Calculated properties

ωB97X-D3(BJ) predicts that gaseous Co(MeCp)(C4H6)⁺ (doublet, cation of: (butadiene)(methylcyclopentadienyl)cobalt) has a shortest Co–C bond length (central atom to ligand) of 2.039 Å, a center-to-ligand d_max(Co–C) of 2.136 Å and a C4H6-Co-MeCp angle of 162 degrees.